First-principles data

r2SCAN-L predicts that CsPbSiO3F [P-6m2] has an average electron effective mass of 0.96 m0.
rSCAN predicts that Mg2As2O7 (magnesium diarsenate) [P-1] has a calculated minimum direct energy gap of 4.132 eV.